DFT results

* NaTaBr6 [C2/m]: PET-OMat-S+D3(BJ) (machine-learned potential) formation energy from the elements -1.34 eV per atom